DFT results

* non-crystalline InGaZnO<sub>4</sub> formed by cooling at 270 kelvin per picosecond, Zn atom (bonded to 5 O; to 4 O without the defect; 3.70 Å from the defect) at an O vacancy (charge +2; the missing O was bonded to 1 In and 2 Ga; nearest metals Ga at 1.6 Å, Ga at 2.1 Å, In at 2.3 Å, In at 3.3 Å and Zn at 3.6 Å): HSE06 on r2SCAN geometries (remark: such values missed their lab check; a learned potential made the glass; includes a lasting rearrangement of the glass) C_Q(⁶⁷Zn) 26.4 MHz